## CW [P-6m2], H randomly substituted for C, 24% of C sites, equivalent to 11.8 per 100 total lattice sites
r²SCAN on PBEsol geometries results
remark: not fully relaxed
N(EF): 0.32 states/(eV atom)

## additional O atom in a-Ir45Ta55, in one cell, at the most stable site, with nearby atoms Ta 2.10, Ta 2.12, Ta 2.12, Ta 2.29, Ta 2.34 Å away, without zero-point energy
PBEsol on rescaled r²SCAN geometries results
remark: not checked against measurements; a learned potential made the glass
solution energy per atom at the energetically most favourable site, relative to spin-triplet O2(g): -3.96 eV

## elementary step COOH* + * → CO* + OH* on Ru(10-11)
rev-vdW-DF2 results
remark: this method missed its lab check
transition-state energy relative to the adsorbed reactant: 0.55 eV

## α-cristobalite SiO2(101) with 4.9 single silanols per nm², reaction O-AlMeCl* + NH3 → O-AlCl(NH2)* + CH4 (co-reactant's ligand exchange; following O-H* + AlMe2Cl → O-AlMeCl* + CH4; the grafted Al is bonded to one O and one OH of the surface), 1.63 nm² cell
r²SCAN+rVV10 results
remark: the saddle covers only part of the step
lower bound on ν‡ (imaginary mode, absolute value): 538 cm^-1

## the gas-phase ion-pair formation e⁻ + C2H5Cl → CH2ClCH2⁺ (rearranged) + H⁻ + e⁻, parent molecule: chloroethane
r²SCAN-D4//ωB97X-D3(BJ) results
remark: not checked against measurements
thermochemical onset at 0 K: 11.10 eV

## beta-N4Si3, silicon-site phosphorus next to nitrogen-site carbon, lowest-energy configuration for each charge state
r2SCAN results
remark: its two charges lie on unlike sites or axes; not checked against measurements
(0/+1) level relative to the valence band maximum: 0.49 eV
∂(ε(+1/0) − E_VBM)/∂P: -5 meV/GPa
pressure coefficient of EC − ε(+1/0): 19 meV/GPa

## baddeleyite (O2Zr), zirconium-site palladium, lowest-energy configuration for each charge state
DD-r²SCAN results
remark: the supercell may bias an open shell's anisotropy; not checked against measurements
lowest principal elastic dipole moment at charge -1 and EF = Ev (positive sign: defect expands the lattice): -2.6 eV
intermediate principal value of the force dipole tensor (elastic dipole, positive for dilation of the crystal) in the -1 charge state, EF at the valence band top: 3.7 eV
highest elastic dipole principal value for the defect with charge -1, Fermi level at the top of the valence band (expansion positive): 7.2 eV

## reaction Si(CH3)3(OC(CF3)(CHC(CF3)(O)))* → hfac* + Si(CH3)3* on Ir(111), hfac: hexafluoroacetylacetonate
rev-vdW-DF2 results
remark: this method missed its lab check
transition-state energy relative to the adsorbed reactant: 1.16 eV
transition-state level on the energy profile, with the gas-phase reactant as zero: -0.92 eV

## gas-phase reaction Si(CF3)(OMe)3 → Si(CF3)(OMe)2 + OMe
ωB97M(2)//PBE0-D3(BJ) results
remark: not checked against measurements
reaction enthalpy for bond cleavage at 298 K: 517.3 kJ/mol

## the gas-phase dissociation SnMe3F → SnMe3 + F
PBE0-D3(BJ)//ωB97X-D3(BJ) results
remark: not checked against measurements
bond dissociation energy (BDE) at 0 K: 5.18 eV

## hydroxylated (0001) slab of wurtzite ZnO (bridging OH: 5.6 nm⁻²), surface O atom (bonded to H and 2 Zn; accepting an H bond from O, donating an H bond to O; 0.2 Å above the adsorbate-free surface's top heavy atom) beside the adsorbed product of the step O-ZnEt* + O3 → O-Zn(CH2CH2-OOOH)* (earlier: ZnEt2 binds at O-H and loses Et as C2H6), surface coverage 0.92 nm⁻²
HSE06 ΔSCF on r²SCAN+rVV10 geometries results
remark: its lab check passed, but had no case like this; the slab has an unscreened polarization field; the slab's own field lowers the top's lines by roughly 0.2 eV against the substrate's; the product may have lower forms
O 1s core-electron binding energy (CEBE) from the adsorbate-free substrate's vacuum level on a scale anchored to one measured line: 534.59 eV
O 1s BE shift from the substrate signal: 1.48 eV

## AlFI2(ads) → AlFI(ads) + I(ads) on RhAl(110) with mixed Al/Rh termination
harmonic transition-state theory on optB88-vdW//rev-vdW-DF2 results
remark: the same calculation in rev-vdW-DF2 missed its lab check on barriers; a bond is so stretched that an adsorbate may be little more than its pieces
log10 of the forward rate constant in s⁻¹ at 200 °C: 11.0
log10 of the forward rate constant in s⁻¹ at 300 °C: 11.3
log10 of the forward rate constant in s⁻¹ at 400 °C: 11.5

## reaction Cu(Me-amd)* + H* → Cu* + HMe-amd* on Al-terminated θ-CuAl2(001), HMe-amd: N,N'-dimethylacetamidine, Me-amd: N,N'-dimethylacetamidinate
RPBE//rev-vdW-DF2 results
remark: this method puts whole depositions too far uphill; the surface itself rearranges
ΔEr (each adsorbed species calculated separately): 0.34 eV

## SiF4 crystal, hypothetical I-43m molecular crystal with the packing of its Ge counterpart, primitive cell with Z = 1
rev-vdW-DF2 results
mean Si-F bond length: 1.582 Å
minimum intermolecular Si–F distance: 3.12 Å
shortest intermolecular fluorine–fluorine contact distance: 2.99 Å

## gaseous N,N'-dimethyl-2,4-pentanediimine (enamine) (Hnacnac), C atom (bonded to 3 H and N; C-N 1.44 Å), isolated molecule
r²SCAN+rVV10 results
interatomic distance between bonded C and H atoms: 1.09 Å

## asymmetric 85° grain boundary (3 2 -5)/(-2 1 -13) in D023 Al3Zr
r2SCAN results
remark: not checked against measurements
GBE: 1.22 J/m²

## F⁻ + IrOF3⁺ ion-pair channel of gas-phase IrOF4 under electron impact
B2GP-PLYP-D3(BJ)//ωB97X-D3(BJ) results
remark: not checked against measurements
thermochemical onset at 0 K: 10.71 eV

## a-InGaZnO (In:Ga:Zn = 2:3:1), O atom (neighbours Ga at 1.83 Å (which has 3 O), Ga at 1.90 Å (4 O), In at 2.48 Å (6 O); 3.06 Å from the defect) at an O vacancy holding one H (charge 0; as H on metal; the missing O was bonded to 1 In and 2 Ga; nearest metals Ga at 1.8 Å, Ga at 1.9 Å, In at 2.2 Å, Ga at 3.5 Å and Ga at 3.8 Å)
LAK on r²SCAN geometries results
remark: not checked against measurements; a learned potential made the glass; this form is never the stable one in HSE06
A_iso(¹⁷O): -38.9 MHz
smallest-magnitude principal value of the ¹⁷O hyperfine tensor: -23.9 MHz
¹⁷O HFC tensor principal value of intermediate magnitude: -24.3 MHz
principal ¹⁷O hyperfine coupling constant of largest magnitude: -68.4 MHz

## MgAl2O4 (amorphous), reaction Al-O + H2O → Al-OH + H-O of one molecule with one Al-O bond, before the molecule arrives at one representative 1.78 Å Al–O bond, attacked Al coordinated by 4 O, leaving O by 3 Al at 112° and 117° to that bond
r²SCAN+rVV10 results
remark: a learned potential made the glass
partial charge of the attacked aluminum from Bader analysis: 2.49 e
partial charge (Bader) on the leaving O: -1.68 e

## 4-layer stack of BN in Ab Ba Ac Ca stacking, stacking written from the bottom layer up, anion sites capitalized
LDA results
remark: not checked against measurements
interlayer distance between the facing atomic planes of layers 1 and 2 from the bottom: 3.248 Å
interlayer distance between the facing atomic planes of layers 2 and 3 from the bottom: 3.229 Å
interlayer distance between the facing atomic planes of layers 3 and 4 from the bottom: 3.253 Å

## the reaction SiH2OC(CH3)(CHC(CH3)(O))* → acac* + SiH2* on Si-terminated MnP-type RhSi(011) (axes b < a < c), acac: acetylacetonate
r²SCAN+rVV10//rev-vdW-DF2 results
remark: not checked against measurements
ΔEr (each adsorbed species calculated separately): 0.83 eV

## W_In near the a-Al2O3/bixbyite In2O3(001) interface, in the bixbyite In2O3 region, d = 6.6 Å from interface 1
TASK results
remark: one site in one model; the same calculation in HSE06 missed its lab check
ε(+3/+2) above EV of bixbyite In2O3: 2.12 eV

## bare amorphous HfO2, reaction Hf(OCH3)3* + CH3OH(g) → Hf(OCH3)4* + H* (on O) at a top Hf atom (originally bonded to 5 O), 1.19 nm² cell
RPBE//r²SCAN+rVV10 results
remark: not checked against measurements; a state may be metastable; one patch of a glass that a learned potential made
energy of reaction for ligand uptake: 0.24 eV

## gaseous zirconium tetrabromide (ZrBr4), Br atom (bonded to Zr; one of 4 alike), isolated molecule
r²SCAN+rVV10 results
interatomic distance between bonded Br and Zr atoms: 2.47 Å

## amorphous In-Ga-Zn oxide (In:Ga:Zn = 1:1:4), Zn atom (neighbours O at 1.91 and 1.93 Å; H at 1.64 Å; nearest metal Zn at 2.57 Å; 1.64 Å from the defect) at an O vacancy holding one H (charge -1; as H on metal; the missing O was bonded to 4 Zn; nearest metals Zn at 1.1 Å, Zn at 1.6 Å, Zn at 2.2 Å, Zn at 3.2 Å and Zn at 3.3 Å)
LAK on r²SCAN geometries results
remark: such values missed their lab check; a learned potential made the glass; metals trap two of the electrons, and in HSE06 such forms are almost never as stable as charge +1; includes a lasting rearrangement of the glass
⁶⁷Zn C_Q: 33.3 MHz
ηQ: 0.05

## germanium at the Σ5 (001) twist grain boundary in body-centered cubic molybdenum, Γ = 1/0.99 atoms/nm²
RPBE results
remark: only its sign in r2SCAN was checked against measurements
change in Griffith work of interfacial separation per solute atom (Rice-Wang, negative if embrittling), solute kept at the site where cleavage finds it: -0.95 eV

## amorphous InGaZnO4 with a low mass density of 5.53 g cm⁻³, O vacancy (charge +1; the missing O was bonded to 4 In; nearest metals In at 2.2 Å, In at 2.3 Å, In at 2.5 Å, In at 2.5 Å and Ga at 3.5 Å)
HSE06 on r²SCAN geometries results
remark: not checked against measurements; a learned potential made the glass; this form is never the stable one in HSE06
standard deviation σ of the entire In, Ga and H hyperfine pattern in ESR: 257.5 mT
overall ESR hyperfine broadening from In, Ga and H nuclei (standard deviation σ, single dominant nucleus excluded): 168.6 mT
effective fraction of the ~170-atom cell over which the spin is delocalised (participation ratio): 0.056

## In3Zr [I4/mmm]
r²SCAN + Boltzmann transport with electron-phonon scattering results
remark: this method missed its lab check on Hall coefficients for a constant mean free path; so anisotropic that a polycrystal's value can lie far from the mean
low-field Hall coefficient R0 for H ∥ a at T = 295 K: -4.52 ×10⁻¹⁰ m³/C
low-field ordinary RH (295 K, H ∥ c): -2.02 ×10⁻¹⁰ m³/C
ordinary Hall effect (OHE) coefficient averaged over orientations at 295 K (weak field, negative for electrons): -3.69 ×10⁻¹⁰ m³/C
295 K Hall mobility calculated from directional means (phonon scattering only): 23 cm² V⁻¹ s⁻¹

## zincblende GaSb, gallium-site carbon, +1 charge state, 1 × 10²⁰ defects per cm³, excluding phonon scattering by free carriers
HSE06 (partly with r²SCAN force constants) + T-matrix and Boltzmann transport results
remark: the same calculation in r2SCAN missed its lab check on dopants that give free carriers; the defect's scattering is probably a little low
mean inverse phonon lifetime at 0.5 THz from defect-induced force-constant changes alone: 0.014 ns⁻¹
mean inverse phonon lifetime at 1 THz from defect-induced force-constant changes alone: 0.43 ns⁻¹
mean inverse phonon lifetime at 1.5 THz from defect-induced force-constant changes alone: 12 ns⁻¹
mean inverse phonon lifetime at 2 THz from defect-induced force-constant changes alone: 55 ns⁻¹
mean inverse phonon lifetime at 3 THz from defect-induced force-constant changes alone: 21 ns⁻¹

## an isolated pair of neutral Se and Sr atoms, lowest electronic state found, classical scattering by the repulsive part of the potential, by centre-of-mass energy
scalar-relativistic r²SCAN results
remark: not checked against measurements
momentum transfer cross-section σmt at a collision energy of 100 eV: 4.74 Å²
momentum transfer cross-section σmt at a collision energy of 300 eV: 2.84 Å²
momentum transfer cross-section σmt at a collision energy of 1000 eV: 1.49 Å²
momentum transfer cross-section σmt at a collision energy of 3000 eV: 0.784 Å²

## aqueous-phase silicon–nitrogen bond hydrolysis assisted by H3PO4 in silicon nitride modeled as the Si(NH2)2(OH)-N(SiH3)2 cluster, 1 M etchant, 3 more waters treated explicitly, associative channel
ωB97M-V/SMD//B3LYP-D4 results
remark: this method missed its lab check
relative electronic energy of intermediate 3 (adduct, separated reactants as zero): -139.8 kJ/mol
electronic energy of the fourth transition state (hydrogen transfer) relative to the isolated reactants: -135.7 kJ/mol
electronic energy of INT4 (adduct) relative to the separated reactants: -140.8 kJ/mol
relative electronic energy of the Si–O bond-breaking transition state TS5 (separated reactants as zero): -105.7 kJ/mol
electronic energy of adduct intermediate I5 measured from the separated-reactant limit: -137.9 kJ/mol
electronic energy of the sixth transition state relative to the separated reactants (Si-O forms): -107.6 kJ/mol

## gas-phase reaction Al(CH3CH(CH3)O)I2 → Al(CH3CHO)I2 + CH3
RPBE//PBE0-D3(BJ) results
remark: not checked against measurements
ΔrH(298 K): 312.1 kJ/mol